DFT results

At the DD-PBE0 on HSE06 geometries level, Au on Al's site in wurtzite AlN in P63mc (charge +2, spin 1, about C3v symmetry, nucleus: N with 3 Al at 1.89 to 1.92 Å and 1 Au at 2.09 Å, with the most spin, mean of 3 alike) shows an isotropic ¹⁴N hyperfine coupling a of 4.60 MHz, an axial ¹⁴N hyperfine coupling b (A∥ = a + 2b) of 8.84 MHz, a quadrupole coupling eQVzz/h of ¹⁴N of 5.24 MHz and a net spin on the atom (in its Voronoi cell) of 0.422 electrons.

At the DD-PBE0 on HSE06 geometries level, a complex of fluorine in an interstitial position and an iron atom occupying a gallium lattice site in wurtzite GaN in #186 (charge -1, spin 5/2, about Cs symmetry, nucleus: N with 3 Ga at 1.90 to 1.99 Å and 1 Fe at 2.04 Å, 2.04 Å from the atom with the most spin, mean of 2 alike) shows an isotropic ¹⁴N hyperfine coupling a of 5.72 MHz, an axial ¹⁴N hyperfine coupling b (A∥ = a + 2b) of 1.39 MHz, a quadrupole coupling eQVzz/h of ¹⁴N of -0.96 MHz and a net spin on the atom (in its Voronoi cell) of 0.166 electrons.